CrUSe3 in Pnma by r²SCAN → Drude plasma energy ħΩ_p 0.84 eV, √⟨v_F²⟩ 1.16 ×10⁵ m/s, electrical resistivity times electron MFP 87.9 ×10⁻¹⁶ Ω m², minimum unscreened plasma frequency 0.74 eV, maximum plasma frequency 0.98 eV, ρλ product along the best axis 70.0 ×10⁻¹⁶ Ω m²
AuIrSr6 in C2/m by r2SCAN+rVV10 → Drude plasma energy ħΩ_p 2.51 eV, √⟨v_F²⟩ 4.01 ×10⁵ m/s, electrical resistivity times electron MFP 32.6 ×10⁻¹⁶ Ω m², minimum unscreened plasma frequency 2.36 eV, maximum plasma frequency 2.69 eV, ρλ product along the best axis 27.5 ×10⁻¹⁶ Ω m²
Au4HfPd7 in P-1 by r²SCAN → Drude plasma energy ħΩ_p 4.60 eV, √⟨v_F²⟩ 6.11 ×10⁵ m/s, electrical resistivity times electron MFP 15.3 ×10⁻¹⁶ Ω m², minimum unscreened plasma frequency 3.82 eV, maximum plasma frequency 5.31 eV, ρλ product along the best axis 11.9 ×10⁻¹⁶ Ω m²
HfTaCAs in P63mc by r²SCAN → Drude plasma energy ħΩ_p 2.81 eV, √⟨v_F²⟩ 5.49 ×10⁵ m/s, electrical resistivity times electron MFP 39.7 ×10⁻¹⁶ Ω m², minimum unscreened plasma frequency 2.71 eV, maximum plasma frequency 2.86 eV, ρλ product along the best axis 37.6 ×10⁻¹⁶ Ω m²
N2PSZr4 in P-6m2 by r²SCAN → Drude plasma energy ħΩ_p 4.47 eV, √⟨v_F²⟩ 5.43 ×10⁵ m/s, electrical resistivity times electron MFP 14.3 ×10⁻¹⁶ Ω m², minimum unscreened plasma frequency 3.43 eV, maximum plasma frequency 4.91 eV, ρλ product along the best axis 11.9 ×10⁻¹⁶ Ω m²
Hf3CBi2 in Immm by r2SCAN+rVV10 → Drude plasma energy ħΩ_p 4.06 eV, √⟨v_F²⟩ 5.32 ×10⁵ m/s, electrical resistivity times electron MFP 17.3 ×10⁻¹⁶ Ω m², minimum unscreened plasma frequency 2.19 eV, maximum plasma frequency 5.64 eV, ρλ product along the best axis 9.23 ×10⁻¹⁶ Ω m²
CuYZr in Cmcm by r²SCAN → Drude plasma energy ħΩ_p 3.24 eV, √⟨v_F²⟩ 3.51 ×10⁵ m/s, electrical resistivity times electron MFP 18.7 ×10⁻¹⁶ Ω m², minimum unscreened plasma frequency 1.91 eV, maximum plasma frequency 4.01 eV, ρλ product along the best axis 13.2 ×10⁻¹⁶ Ω m²
Ba3In4Rh4 in I-43m by r²SCAN → Drude plasma energy ħΩ_p 2.49 eV, √⟨v_F²⟩ 2.75 ×10⁵ m/s, electrical resistivity times electron MFP 25.1 ×10⁻¹⁶ Ω m²
Pt6ZnZr in P4/mmm by r²SCAN → Drude plasma energy ħΩ_p 4.38 eV, √⟨v_F²⟩ 4.11 ×10⁵ m/s, electrical resistivity times electron MFP 11.7 ×10⁻¹⁶ Ω m², minimum unscreened plasma frequency 4.01 eV, maximum plasma frequency 4.55 eV, ρλ product along the best axis 11.1 ×10⁻¹⁶ Ω m²
Cu2YZn2 in I4/mmm by r²SCAN → Drude plasma energy ħΩ_p 6.71 eV, √⟨v_F²⟩ 7.76 ×10⁵ m/s, electrical resistivity times electron MFP 8.76 ×10⁻¹⁶ Ω m², minimum unscreened plasma frequency 6.04 eV, maximum plasma frequency 7.02 eV, ρλ product along the best axis 7.84 ×10⁻¹⁶ Ω m²
BiGaNi5 in P4/mmm by r²SCAN → Drude plasma energy ħΩ_p 3.03 eV, √⟨v_F²⟩ 3.16 ×10⁵ m/s, electrical resistivity times electron MFP 19.9 ×10⁻¹⁶ Ω m², minimum unscreened plasma frequency 2.90 eV, maximum plasma frequency 3.28 eV, ρλ product along the best axis 19.6 ×10⁻¹⁶ Ω m²
Al4La in I4/mmm by r²SCAN → Drude plasma energy ħΩ_p 5.05 eV, √⟨v_F²⟩ 6.39 ×10⁵ m/s, electrical resistivity times electron MFP 13.5 ×10⁻¹⁶ Ω m², minimum unscreened plasma frequency 4.87 eV, maximum plasma frequency 5.39 eV, ρλ product along the best axis 11.0 ×10⁻¹⁶ Ω m²